First-principles data

According to rev-vdW-DF2, CH3N(CH3)CHC(CH2)O adsorbed on the NiSi (010) facet terminated by nickel and silicon (b axis shortest, c axis longest) has a longest carbon-nitrogen bond length in the adsorbate of 1.50 Å.